Simulation summary

At the r2SCAN+rVV10 level, WF6 adsorbed on a full inhibitor layer of butanethiol (bound by BuSH → C4H9S* + ½ H2; 6.1 per nm²), less one molecule per cell, on clean tungsten (110) surface (1.48 nm² cell) (remark: not checked against measurements; the inhibitors move aside, over an unknown barrier; the reference layer relaxed to a lower form) shows an adsorption energy for molecular (undissociated) adsorption, negative if favourable of -1.97 eV.
According to transition-state theory on HSE06-D3(BJ)//r2SCAN+rVV10, the reaction Ru(tmm)(CO)3 → Ru(tmm)(CO)2* + CO (Ru(tmm)(CO)3 = tricarbonyl(trimethylenemethane)ruthenium) at a full inhibitor layer of (dimethylamino)trimethylsilane (bound by SiMe3(NMe2) + H* → SiC3H9* + C2H7N; 2.7 per nm²) on amorphous MoO3 with 4.1 OH per nm² (a model of molybdenum's native oxide) (1.46 nm² cell, gas at 10 Pa) (remark: not checked against measurements; one patch of a glass that a learned potential made; with estimated vibrations) has a log₁₀ of the net reaction rate per surface site (s⁻¹) at 250 °C, side reactions ignored of -14.7 and a log₁₀ of the net reaction rate per surface site (s⁻¹) at 350 °C, side reactions ignored of -12.3.
According to transition-state theory on rev-vdW-DF2//r2SCAN+rVV10, the reaction Hf(NEtMe)4 → Hf(NEtMe)3* + NEtMe* (Hf(NEtMe)4 = tetrakis(ethylmethylamido)hafnium) on OH-terminated amorphous InGaZnO4 (6.9 OH nm⁻²) (2.33 nm² cell, gas at 10 Pa) (remark: this method missed its lab check on sticking probabilities; a higher saddle may lie on the way; a lower path may exist; includes a rearrangement of the surface; one patch of a glass that a learned potential made; the adsorbed molecule has a nearly broken bond; the product can fall back, so it assumes a further step that takes 1 s; the slab has a lower form; with estimated vibrations) has a log₁₀ of the net reaction rate per surface site (s⁻¹) at 150 °C, side reactions ignored of -11.4, a log₁₀ of the net reaction rate per surface site (s⁻¹) at 250 °C, side reactions ignored of -9.3, a log₁₀ of the net reaction rate per surface site (s⁻¹) at 350 °C, side reactions ignored of -9.0 and a log₁₀ of the net reaction rate per surface site (s⁻¹) at 450 °C, side reactions ignored of -10.3.
According to rev-vdW-DF2//r2SCAN+rVV10, the reaction InCp → In* + C5H5* (InCp = (cyclopentadienyl)indium) at a full inhibitor layer of (dimethylamino)trimethylsilane (bound by SiMe3(NMe2) → SiC5H14N* + ½ H2; 2.0 per nm²) on bare Mo(110) (1.54 nm² cell) (remark: not checked against measurements; the inhibitors move aside, over an unknown barrier) has a ΔE, separated reactants → adsorbed products of -1.72 eV.
According to r2SCAN+rVV10, the reaction O-[C2H6ClSi]* + Hf(NMe2)4 → O-Hf(NMe2)3* + [C2H6ClSi]NMe2 (Hf(NMe2)4 = tetrakis(dimethylamido)hafnium) at a full inhibitor layer of dichlorodimethylsilane (bound by SiMe2Cl2 + H* → SiC2H6Cl* + HCl; 3.3 per nm²) on amorphous HfO2 with 6.7 OH per nm² (1.19 nm² cell) (remark: an unconfirmed saddle; one patch of a glass that a learned potential made) has a q_Bader of the reacting O atom at the transition state of -1.50 e, a q_Bader of the reacting Si atom at the transition state of 3.00 e, a q_Bader of the reacting Hf atom at the transition state of 2.42 e and a q_Bader of the reacting N atom at the transition state of -1.24 e.
At the ωB97M-V//r2SCAN+rVV10 level, the reaction [C6H6N]* + HfCl4 → Cl* + [C6H6N]HfCl3 at a full inhibitor layer of aniline (bound by aniline → C6H6N* + H*; 2.7 per nm²), less one molecule per cell, on bare amorphous Al2O3 (1.11 nm² cell) (remark: not checked against measurements; from a constrained structure, not a true saddle; one patch of a glass that a learned potential made; the products lie above the transition state) shows a ΔE‡ relative to the separated reactants of -0.40 eV.
At the RPBE//r2SCAN+rVV10 level, the reaction C8H11O2Si* + H2 → C8H12O2Si + H* at a full inhibitor layer of trimethoxy(phenyl)silane (bound by SiPh(OMe)3 → SiC8H11O2* + CH3O*; 1.1 per nm²) on pristine (100) surface of TiN (1.78 nm² cell) (remark: r2SCAN+rVV10 missed its lab check on layers' densities and losses; its electronic state is in doubt; other bonds change too) shows a transition-state energy relative to the adsorbed state of 1.45 eV, a ΔE‡ relative to the separated reactants of 1.47 eV, a ΔE, separated reactants → adsorbed products of 0.57 eV and a byproduct desorption energy, E_des of -0.59 eV.
At the r2SCAN+rVV10 level, the reaction HfCl4 → HfCl3* + Cl* at a full inhibitor layer of diethyl disulfide (bound by Et2S2 → 2 C2H5S*; 2.7 per nm²) on clean copper (111) surface (1.48 nm² cell) (remark: not checked against measurements; an unconfirmed saddle; the inhibitors move aside, over an unknown barrier) shows a ΔE‡ relative to the separated reactants of -0.01 eV, a transition-state energy relative to the adsorbed state of 0.78 eV and a TS energy on the inhibited surface relative to that on the uninhibited surface, each at its best site of 1.10 eV.